Crystal  Symmetry  System  experimental value  Method  Result
Sm2Zn6As7  P3m1  -  -  r2SCAN  mean atomic volume 22.2 A^3/atom
KCoF4  Cmcm  transition: Néel  -  r2SCAN linear response  Curie-Weiss temperature from linear response -506 K; spin-wave bandwidth (linear response) 75 meV; spin-wave speed c from linear-response exchange parameters 32.0 km s⁻¹
K2Pd3Se4  Fmmm  no spin  -  r2SCAN+rVV10  mean atomic volume 25.0 A^3/atom
Co2Hf2Ta2O11  P-1  -  -  PBE  total magnetic moment per atom 0.00 μB per atom
LiIrPtZn  I4/mmm  -  -  r2SCAN+rVV10  bulk elastic modulus 171 GPa
K2FeGaO4  Pc  -  -  r2SCAN+U  maximum local magnetic moment 3.78 Bohr magnetons; μ0M 0.00 T; energy gain of the FM state over the most stable alternative spin configuration -7 meV per magnetic atom
layered lithium cobalt oxide  -  -  -  evGW0  computed E_gap 3.41 eV
Sr(NO2)2  Cm  -  -  HSE06  mean atomic volume 16.6 A^3/atom
Fe5O8  C2/m  -  -  r2SCAN+U  formation energy -1.54 eV per atom
K7Si3C32F21  P1  -  -  r2SCAN+rVV10  shear modulus 41 GPa; tensile modulus 102 GPa
RaSr2TeO6  I-4  -  -  r2SCAN  calculated density 6.60 g cm⁻³; atomization energy per atom 4.93 eV per atom
Heusler Co2TiSi  -  NSP calculation  -  r2SCAN  mean atomic volume 11.4 A^3/atom
PuPdAs  P63/mmc  -  -  r2SCAN  maximum local magnetic moment 4.99 Bohr magnetons; μ0M 0.00 T; absolute DOS spin polarization at EF 0.0 %; energy gain of the FM state over the most stable alternative spin configuration -14 meV per magnetic atom
Fe7P  Im-3m  double counting: fixed, kelvin: 600  -  PBEsol+DMFT at 600 K with a fixed double counting, paramagnetic  band gap of the paramagnetic state from DMFT 0.0 eV; largest long-lived local moment along one axis in paramagnetic DMFT 2.3 Bohr magnetons; largest single-axis instantaneous local moment from dynamical mean-field theory 2.58 Bohr magnetons
Gd2CrO6  I-42m  -  -  derived from the filling of voids (a learned potential's choice of filling)  Li intercalation capacity 57 mAh/g
Pd2SeS3  P21  -  -  r2SCAN+rVV10  total magnetic moment per atom 0.00 μB per atom
PuAsSe  P4/nmm  -  -  r2SCAN  calculated density 9.56 g cm⁻³; energy relative to competing phases 7 meV per atom; atomization energy per atom 4.36 eV per atom; DOS at EF 0.25 per eV per atom
paraelectric lithium tantalate  -  -  LiTaO3 (R3c): band gap = 4.6 eV  HSE06  computed E_gap 4.84 eV
ZnSi(OH)6  P1  -  -  r2SCAN+rVV10  calculated density 3.40 g cm⁻³; energy relative to competing phases 19 meV per atom; atomization energy per atom 4.25 eV per atom
antiperovskite Ba3SnO  -  -  -  HSE06  total magnetic moment per atom 0.00 μB per atom
LiSiAsTe  Pca21  -  -  r2SCAN+rVV10  mean atomic volume 24.7 A^3/atom
P2O2F4  P21/m  -  -  r2SCAN+D4  formation energy -2.42 eV per atom
RbLaTi2O6  Amm2  -  -  r2SCAN  mean atomic volume 12.3 A^3/atom
LaZnNS  R3m  -  -  r2SCAN+rVV10  formation energy -1.40 eV per atom
NaBaGdTe3  Cmcm  -  -  PBE  total magnetic moment per atom 0.00 μB per atom
Sr2HfGeO6  P63/mmc  -  -  r2SCAN+rVV10  mean atomic volume 12.8 A^3/atom
WNiSi  Pnma  -  -  r2SCAN  formation energy -0.35 eV per atom
Ba2PdTeO6  Fm-3m  -  -  r2SCAN  μ0M 0.00 T
K2Cd(N3)4  I-4  -  -  DD-r2SCANH with spin-orbit coupling  smallest vertical gap relative to the band gap Eg, both from DD-r2SCANH 0.00 eV
Ce2Ir2O7  Fd-3m  -  -  a learned potential, quasi-harmonic to first order, on a structure that the potential relaxed and DFT didn't  mean linear thermal expansivity at 300 K calculated with a machine-learned force field (MLFF) 9.2 ×10⁻⁶ K⁻¹; average linear CTE (300–1000 K, MLIP) 10.7 ×10⁻⁶ K⁻¹; average Grüneisen parameter at 300 K from a machine-learning potential 2.08; αV KT (300 K, ML potential) 5.53 MPa/K; MLIP-predicted coefficient of thermal expansion αa at 300 K 9.2 ×10⁻⁶ K⁻¹; αb (300 K, MLIP) 9.2 ×10⁻⁶ K⁻¹
NiCoTc2O6  R-3  -  -  r2SCAN+rVV10  maximum local magnetic moment 2.38 Bohr magnetons; μ0M 0.11 T; energy gain of the FM state over the most stable alternative spin configuration -215.3 meV per magnetic atom
RbYHgS3  Cmcm  -  -  r2SCAN+rVV10  calculated density 4.91 g cm⁻³; atomization energy per atom 4.03 eV per atom